Computed values

[r²SCAN] V12MnGa3 (Pmmm): mean Bader charge (V) = 0.39 e, mean Bader charge (Mn) = -1.09 e, mean Bader charge (Ga) = -1.18 e
[r²SCAN] MgTeO₄ (No. 13): distance to the next valence band = 0.13 eV
[r²SCAN] V₅Rh₆Ga (No. 71): mean Bader basin volume (V) = 9.8 Å³, mean Bader basin volume (Rh) = 17.1 Å³, mean Bader basin volume (Ga) = 10.9 Å³
[r2SCAN+rVV10] Tl₄PuS₄ (No. 12): mean Bader charge (Tl) = 0.54 e, mean Bader charge (Pu) = 1.94 e, mean Bader charge (S) = -1.03 e
[HSE] SrMn₄O₈ (No. 166): calculated band gap = 0.65 eV
[r²SCAN] MgGaAl (No. 62): bulk modulus = 67 GPa
[r²SCAN] Y₅NiGa₂ (No. 55): states at the Fermi level per eV per atom of its element (Y 4d) = 0.81, states at the Fermi level per eV per atom of its element (Ni 3d) = 0.29, states at the Fermi level per eV per atom of its element (Ga 4s) = 0.018, states at the Fermi level per eV per atom of its element (Ga 4p) = 0.58
[r2SCAN+U] KV(SO4)2 (R-3): calculated least direct gap = 1.82 eV
[r²SCAN] Ti2VGa (Ama2): bulk modulus = 122 GPa
[r2SCAN shifted to the HSE06 gap] K3Ca2TaO6 (C2/m): onset of direct absorption at 1 per μm = 5.97 eV, calculated onset above band gap = 0.31 eV, onset of direct absorption at 10 per μm = 6.08 eV, direct absorption at 589 nm = 0.00 per μm, efficiency of an ideal solar cell 0.5 μm thick by direct absorption = 0.0 %
[r²SCAN] Eu₂Tc₂O₇ pyrochlore: absorption of a small sphere in water (400 to 700 nm) = 5.5 μm²/μm³, absorption of a small sphere in water (700 to 1350 nm) = 3.9 μm²/μm³
[r2SCAN+U] Pb(VO)₂(PO₄)₂ (No. 14): electrons per atom (filled shells, Pb 6s) = 1.9, band centre from the valence band top (filled shells, Pb 6s) = -6.27 eV, electrons per atom (filled shells, Pb 6p) = 0.7, band centre from the valence band top (filled shells, Pb 6p) = -4.67 eV, electrons per atom (filled shells, V 3d) = 3.0, band centre from the valence band top (filled shells, V 3d) = -3.35 eV
[r²SCAN] ordered Ba₀.₅Sr₀.₅MgGe (No. 99) (remark: metallic, and in good metals electrons carry most of the heat): bulk over shear modulus = 1.39, longitudinal sound speed = 4.27 km/s, transverse sound speed = 2.59 km/s, mean sound speed = 2.86 km/s, Debye temperature = 282 K, minimum lattice thermal conductivity = 0.58 W/(m K)
[r2SCAN+U] MnHfSnO₆ (No. 102): energy above hull = 72 meV/atom, density = 7.32 g/cm³, formation energy with spin-orbit coupling = -2.497 eV/atom
[r²SCAN] Sc4HfAg3 (P4/mmm): colour CIELAB (L*) = 72, colour CIELAB (a*) = 7, colour CIELAB (b*) = 2, colour CIELAB (C*) = 8
[r²SCAN] corundum-type dithallium trioxide: nearest neighbours (Tl–O) = 2.21 Å